zinc-blende GaAs in F-43m, As on Ga's site next to Ga on As's site, charge -1, spin 1/2, about C3v symmetry, nucleus: As with 4 Ga at 2.45 to 2.46 Å, 3.93 Å from the atom with the most spin, mean of 6 alike; HSE (remark: this charge is never the stable one; rough, as it's sensitive to the k-mesh); CQ(⁷⁵As) 5.60 MHz; EFG asymmetry parameter η 0.43